{"compound": "CH3CH2CH2 on tetragonal WSi2(112) with Si termination", "method": "rev-vdW-DF2", "net Bader charge of the adsorbate [e]": -0.62, "adsorbate-induced work function change, one adsorbate per 1.24 nm² [eV]": -0.24, "highest harmonic wavenumber of the adsorbate [cm^-1]": 3001}
{"compound": "bare Ta(110)", "system": "ordered monolayer of the phosphonic acid C8H19O3P (R-PO(OH)2 → RPO3H* + ½ H2, R = octyl), 3.72 molecules per nm², 2 per cell", "method": "rev-vdW-DF2", "number of gauche defects in the tails [per cell]": 0, "average number of bonds between adsorbate and surface, Nb [per molecule]": 2, "average O–Ta bond length (molecule–surface) [Å]": 2.14}
{"compound": "bare TiN(100)", "system": "reaction Ru(EtCp)2 → C14H17Ru* + H* (by C-H scission, on the surface's metal atoms; Ru(EtCp)2 = bis(ethylcyclopentadienyl)ruthenium) at a full inhibitor layer of butylphosphonic acid (bound by BuPO3H2 → PC4H10O3* + ½ H2; 5.6 per nm²), 1.78 nm² cell", "method": "r²SCAN+rVV10", "remark": "not checked against measurements; a surface atom is drawn up, over an unknown barrier; from a constrained structure, not a true saddle; its electronic state is in doubt", "ETS − E(separated reactants) [eV]": 9.42, "surface reaction barrier starting from the adsorbed state [eV]": 9.88, "transition-state destabilization by the inhibitor (positive if raised), inhibited minus uninhibited surface at their respective best sites [eV]": 9.10}
{"compound": "unsupported (001) nanosheet comprising 6 cationic layers of orthorhombic Pca21-Hf0.5Zr0.5O2", "system": "polar along c, Hf and Zr ordered in alternate layers, positive face with 1 adsorbed H2O minus 1 H⁺, negative face with 1 adsorbed H2O plus 1 H⁺, all per 26 Å²", "method": "LDA on r²SCAN+rVV10 geometries", "remark": "not checked against measurements; sensitive to the arrangement of H", "vacuum level of the positively polarized surface relative to the negatively polarized surface [eV]": 1.16}
{"compound": "a-InGaZnO4 (cooling rate 270 K/ps)", "system": "O atom (bonded to 2 In, 1 Ga and 1 Zn; to 1 In, 1 Ga and 1 Zn without the defect; 3.87 Å from the defect) at an O vacancy (charge +2; the missing O was bonded to 1 In, 1 Ga and 2 Zn; nearest metals Ga at 2.2 Å, In at 2.4 Å, Zn at 2.7 Å, Zn at 2.9 Å and Ga at 3.3 Å)", "method": "HSE06 on r²SCAN geometries", "remark": "such values missed their lab check; a learned potential made the glass", "¹⁷O QCC (C_Q) [MHz]": -2.89}
{"compound": "OH-terminated amorphous SiO2 (4.1 OH nm⁻²)", "system": "reaction O-H* + HfCl4 → O-HfCl3* + HCl at a full inhibitor layer of butyl(dimethylamino)dimethylsilane (bound by SiMe2(nBu)(NMe2) + H* → SiC6H15* + C2H7N; 2.1 per nm²), in-plane cell area 1.45 nm²", "method": "r²SCAN+rVV10", "remark": "not checked against measurements; one patch of a glass that a learned potential made; the slab has a lower form", "ΔEr for forming the adsorbed products from the non-interacting reactants [eV]": -0.13}
{"compound": "GaN", "system": "ruthenium interstitial defect (Ru_{i}), ground-state configuration in each charge state", "method": "HSE06", "remark": "the spin is unsure; not checked against measurements", "relaxation volume in charge state 0 [Å³]": 21.0, "biaxial strain coefficient of the formation energy, (001) plane, tensile strain positive, charge state q = 0 [meV/%]": -321, "lowest slope of formation energy vs. tensile strain among defect orientations, uniaxial stress along [100], charge 0 [meV/%]": -112, "strain sensitivity of the defect formation energy under [100] uniaxial tensile stress, signed maximum over orientations (q = 0) [meV/%]": -102}
{"compound": "the reaction SiH2N(CH3)2* → SiHN(CH3)2* + H* on Si/Ti-terminated C54-TiSi2(131) (axes a < b < c)", "method": "harmonic transition-state theory on rev-vdW-DF2", "remark": "this method missed its lab check on barriers", "log10 kf(200 °C) in s⁻¹": 5.7, "log10 kf(300 °C) in s⁻¹": 7.2, "log10 kf(400 °C) in s⁻¹": 8.2, "log10 of the site-normalized backward rate constant in s⁻¹ at unit coverages, 300 °C": 6.6}